First-principles data

Formula	Symmetry	System	Theory	Result
tetragonal MnRh3Zn4	P4/mmm	neutral Mn-on-Zn antisite defect (next to 8 Rh and 6 Zn), 32-atom supercell	DFT (r2SCAN)	average outward relaxation of the first-neighbor shell around the defect 0.006 Å; maximum atomic displacement in the host lattice 0.035 Å
hexagonal AuBa4Rh2Zn	P-6m2	neutral missing Au atom, 32-atom supercell	DFT (r2SCAN)	average outward relaxation of the first-neighbor shell around the defect -0.999 Å; maximum atomic displacement in the host lattice 0.999 Å
tetragonal MgPd9Zr2	P4/mmm	neutral Zr-on-Pd antisite defect (site 3 of 4), 24-atom supercell	DFT (r2SCAN)	average outward relaxation of the first-neighbor shell around the defect 0.022 Å; maximum atomic displacement in the host lattice 0.047 Å
hexagonal In3Rh2Ti3	P-62m	neutral Ti-on-In antisite defect, 24-atom supercell	DFT (r2SCAN)	average outward relaxation of the first-neighbor shell around the defect -0.050 Å; maximum atomic displacement in the host lattice 0.082 Å
Ni8Sn2Sb	Immm	neutral Sn vacancy, 33-atom cell	DFT (r2SCAN)	average outward relaxation of the first-neighbor shell around the defect -0.087 Å; maximum atomic displacement in the host lattice 0.176 Å
rhombohedral CaCuF6	R-3	neutral missing Ca atom, 32-atom supercell	DFT (r2SCAN)	average outward relaxation of the first-neighbor shell around the defect 0.079 Å; maximum atomic displacement in the host lattice 0.135 Å
Ga2TeS	Cm	neutral Ga vacancy (site 1 of 6), 36-atom cell	r2SCAN+D3(BJ)	average outward relaxation of the first-neighbor shell around the defect 0.123 Å; maximum atomic displacement in the host lattice 0.513 Å
tetragonal ordered ScIn0.8Ga0.2	P4/mmm	neutral Sc-on-Ga antisite defect, 40-atom supercell	DFT (r2SCAN)	average outward relaxation of the first-neighbor shell around the defect 0.083 Å; maximum atomic displacement in the host lattice 0.130 Å
cubic IrMn3	Pm-3m	neutral missing Mn atom, 32-atom supercell	DFT (r2SCAN)	average outward relaxation of the first-neighbor shell around the defect -0.035 Å
tetragonal Ge2NSc2Y2	I4/mmm	neutral Y-on-Sc antisite defect, 35-atom supercell	DFT (r2SCAN)	average outward relaxation of the first-neighbor shell around the defect 0.104 Å; maximum atomic displacement in the host lattice 0.105 Å
rhombohedral CrGa3Rh4	R-3m	neutral missing Ga atom (14-fold site), 32-atom supercell	DFT (r2SCAN)	average outward relaxation of the first-neighbor shell around the defect -0.022 Å; maximum atomic displacement in the host lattice 0.085 Å
Ba2PdAuAl4	Amm2	neutral Au vacancy, 32-atom cell	DFT (r2SCAN)	average outward relaxation of the first-neighbor shell around the defect -0.016 Å; maximum atomic displacement in the host lattice 0.215 Å
rhombohedral Al3As4In5Sb4	R3m	neutral missing As atom (site 1 of 4), 48-atom supercell	DFT (r2SCAN)	average outward relaxation of the first-neighbor shell around the defect -0.039 Å; maximum atomic displacement in the host lattice 0.939 Å
monoclinic Ge7Si5	Pm	neutral Ge-on-Si antisite defect (site 1 of 5), 24-atom supercell	DFT (r2SCAN)	average outward relaxation of the first-neighbor shell around the defect 0.034 Å; maximum atomic displacement in the host lattice 0.040 Å
tetragonal Al2CoNi3	P4mm	neutral missing Co atom, 24-atom supercell	DFT (PBEsol)	average outward relaxation of the first-neighbor shell around the defect -0.110 Å; maximum atomic displacement in the host lattice 0.229 Å
rhombohedral Li2MgN2Zn	R3m	neutral Li-on-Mg antisite defect, 24-atom supercell	DFT (r2SCAN)	average outward relaxation of the first-neighbor shell around the defect 0.034 Å; maximum atomic displacement in the host lattice 0.133 Å
orthorhombic Al2Se2SrTe2	Cccm	neutral missing Sr atom, 28-atom supercell	DFT (r2SCAN)	average outward relaxation of the first-neighbor shell around the defect -0.045 Å; maximum atomic displacement in the host lattice 0.115 Å
NbPt5Cu2	C2/m	neutral Nb-on-Pt antisite (next to 4 Nb and 8 Pt), 32-atom cell	DFT (r2SCAN)	average outward relaxation of the first-neighbor shell around the defect 0.004 Å; maximum atomic displacement in the host lattice 0.050 Å
Ag2Ga2STe3	C2	neutral Ga vacancy, 32-atom cell	DFT (r2SCAN)	average outward relaxation of the first-neighbor shell around the defect -0.146 Å; maximum atomic displacement in the host lattice 0.300 Å
rhombohedral C5Hf2MoTi2	R-3m	neutral missing Hf atom, 40-atom supercell	DFT (r2SCAN)	average outward relaxation of the first-neighbor shell around the defect 0.040 Å; maximum atomic displacement in the host lattice 0.102 Å
tetragonal AgAlCd2Se4	I-42m	neutral missing Al atom, 32-atom supercell	DFT (r2SCAN)	average outward relaxation of the first-neighbor shell around the defect -0.068 Å; maximum atomic displacement in the host lattice 0.183 Å
tetragonal Te2Y	P4/nmm	neutral missing Te atom (5-fold site), 24-atom supercell	DFT (r2SCAN)	average outward relaxation of the first-neighbor shell around the defect 0.184 Å; maximum atomic displacement in the host lattice 0.197 Å
tetragonal Au2BiMg	P4/mmm	neutral Mg-on-Au antisite defect, 32-atom supercell	DFT (r2SCAN)	average outward relaxation of the first-neighbor shell around the defect -0.032 Å; maximum atomic displacement in the host lattice 0.286 Å
tetragonal CaFSe2Y	P4/nmm	neutral Y-on-Ca antisite defect, 30-atom supercell	DFT (r2SCAN)	average outward relaxation of the first-neighbor shell around the defect -0.078 Å; maximum atomic displacement in the host lattice 0.123 Å